formula; method; largest free sphere diameter Df [Å]; Eb(CO2) [kJ/mol]; Eb(C2H2) [kJ/mol]
SiF6-pillared Mg(pyrazine)2 framework at a strain of +2%; the DFT code (rVV10); 3.72; 47.1; 52.7